Calculated properties

| crystal | symmetry | system | theory | remark | surface energy per unit area [J/m2] |
|---|---|---|---|---|---|
| Ti₆In₂O(10-10) surface | P-3m1 | 5.1 Å film | r2SCAN meta-GGA | - | 1.8 |
| FeCo3Pd2 | P3m1 | (11-20) surface, 6.5 Å film | r2SCAN meta-GGA | - | 1.9 |
| Pb₄GeSe₅(100) surface | I4 | 9.5 Å film | DFT-LDA | doubtful: it includes the strain energy of another functional's geometry | 0.4 |
| Ti₈Si(100) surface | I4/mmm | 8.6 Å film | r2SCAN meta-GGA | - | 2.1 |
| RhCo₂Ni₂Al₅(110) surface | P4/mmm | 4.0 Å film | GGA-PBEsol | - | 2.2 |
| MoFePtNi(100) surface | I-4m2 | 7.2 Å film | r2SCAN meta-GGA | doubtful | 2.6 |
| CaScSe₂(110) surface | P4/mmm | 5.6 Å film | GGA-PBEsol | - | 0.5 |
| IrGaGe2 | Cmcm | (110) surface, 10.7 Å film | MACE-MPA-0 (machine-learned potential) | - | 1.1 |
| Zr₂CoNi(100) surface | P2₁/m | 9.8 Å film | vdW-DF3-opt1 | doubtful: it includes the strain energy of another functional's geometry | 1.8 |
| RuIrCo₃(010) surface | Imm2 | 5.3 Å film | HSE06 hybrid DFT | doubtful: it includes the strain energy of another functional's geometry | 1.9 |
| Ba₂HgPSb(100) surface | P2₁/m | 7.6 Å film | GGA-PBEsol | - | 0.3 |
| Mg3Au2Ag2 | R-3m | (0001) surface, 20.1 Å film | EAM (force field) | - | 1.1 |
| CaBi₂F₈(101) surface | I4/mmm | 10.0 Å film | MS0 | doubtful: it includes the strain energy of another functional's geometry | 0.3 |
| LaAuAs(11-20) surface | P3m1 | 4.4 Å film | PET-OMAD-S (machine-learned potential) | - | 0.9 |
| HfGeN₂O(010) surface | Cc | 12.3 Å film | DFT-LDA | doubtful: it includes the strain energy of another functional's geometry | 1.6 |
| Sc₃AuIn₂(110) surface | P4/mmm | 9.4 Å film | HSE06 hybrid DFT | doubtful: it includes the strain energy of another functional's geometry | 1.1 |